methylated amorphous SiO2 (a model of SiOCH), with 2.8 Si-CH3 and 1.4 OH per nm², reaction C-H* + RuO4 → C-(RuO4·H)* at a full inhibitor layer of pivalic acid (bound by tBuCOOH + OH* → C5H9O2* + H2O; 0.7 per nm²), 1.45 nm² cell, gas at 10 Pa by transition-state theory on ωB97M-V//r2SCAN+rVV10 (remark: not checked against measurements; one patch of a glass that a learned potential made; the slab may have a lower form; with estimated vibrations) => common logarithm of the forward reaction rate coefficient (per second, from the adsorbed state) at 250 °C -1.8